Simulation summary

Formula; Space group; Method; Result
Y6Pt2Te3Se; C2/m; r²SCAN+rVV10; N(E_F) with SOC 0.40 per eV per atom
Bi4Pd6O19; I23, #197; DFT (r2SCAN); N(E_F) with SOC 0.47 per eV per atom
KNiPaTe3; P2_1/m, #11; r²SCAN+rVV10; N(E_F) with SOC 0.49 per eV per atom
W3Ru3Ir2; Pmmm, #47; DFT (r2SCAN); "N(E_F) with SOC 0.65 per eV per atom; cohesion energy calculated with SO coupling 6.87 eV atom⁻¹"
C14 HfFe2; P63/mmc; DFT (r2SCAN); "N(E_F) with SOC 0.51 per eV per atom; cohesion energy calculated with SO coupling 5.32 eV atom⁻¹"
MnTa2NbS8; Pmm2, #25; r²SCAN+rVV10; "N(E_F) with SOC 0.45 per eV per atom; cohesion energy calculated with SO coupling 5.25 eV atom⁻¹"
MgZrAuIn; Pmmm, #47; DFT (r2SCAN); N(E_F) with SOC 0.53 per eV per atom
La3YSb3; C2, #5; r²SCAN+rVV10; N(E_F) with SOC 1.09 per eV per atom